Simulation summary

At the PET-MAD-S 1.6 (machine-learned potential) level, ScVSi₂ (space group Pmn2₁, orthorhombic) ((001) biaxial strain, ε = -1%) shows a V/N of 15.0 Å3/atom.
At the DFT (PBEsol) level, In₃GaP₂As₂ (space group Cm, monoclinic) ((001) biaxial strain, ε = +1.5%) shows an a-axis length of 13.98 Å, a b of 4.216 Å, a c lattice constant of 7.110 Å, a ρ_calc of 5.049 g/cc, an average nearest-neighbor distance ⟨d_NN⟩ of 2.489 Å and a minimum first-shell distance around P of 2.382 Å.